Within v2-sregTM, a neutral vacancy on the Nb sublattice in NbMoN2 (space group No. 187) (36 atoms per supercell) is found to have a N(E) within ~0.4 eV of EF of 0.360 states/eV per atom. A (010) film of Bi5Sb7 (about 13 Å thick ({11-20} on the underlying hexagonal axes), with P for the outermost Sb) was studied in HISS, where its electron affinity (EA) equals 4.44 eV. A substitutional Sb impurity at the Pb site (site 2 of 2) in PbTiO3 (space group No. 15) (1 out of 8) was studied in DFT (LDA) (remark: doubtful: it includes the strain energy of another functional's geometry), where its energy of substitution equals 1.64 eV. A substitutional Sr impurity at the In site in InSiTe3 (space group No. 162) (1 out of 6) was studied in r2SCAN+D3(BJ), where its computed largest spacing between adjacent energy levels near the Fermi level equals 0.810 eV and its computed energy separation between the highest filled and lowest empty states equals 0.000 eV. Within HSEsol, NiC4N2H8O4 (space group No. 12) is found to have an effective mass of electrons of 1.59 m_e. Within HISS, TaMo3 (space group No. 123) is found to have a N(E) within ~0.4 eV of EF of 0.382 states/eV per atom. A substitutional Cu impurity at the Ag site in ScPt2Ag (space group No. 139) (1 out of 8) was studied in DFT-PBEsol, where its energy of substitution equals -0.18 eV. A substitutional Si impurity at the O site (site 3 of 5) in B-type Y2O3 (1 out of 27) was studied in MS0, where its net spin magnetic moment per cell equals 2 μ_B and its maximum atom-resolved spin moment equals 0.470 μ_B. The (100) face of MoRu6 (space group No. 12) (8.4 Å thin film) was studied in r2SCAN+SOC, where its surface energy per unit area equals 3.13 J m⁻². The (10-10) face of Pd2NiAu (space group No. 166) (4.0 Å thin film) was studied in DFT-r2SCAN, where its magnetic moment equals 0.43 μB per atom. The (100) face of Pu2Pt2In (space group No. 127) (3.8 Å thin film) was studied in optB86b-vdW (remark: not the ground state), where its N(E) within ~0.2 eV of EF equals 3.635 states/eV per atom, its electron spin polarization in an energy window around EF equals 89.21 % and its maximum atom-resolved spin moment equals 5.359 μ_B. Within DFT-PBEsol, the (010) surface of TlHgCl3 (space group Pnma) (8.6 Å film) is found to have a surface energy per unit area of 0.13 J m⁻².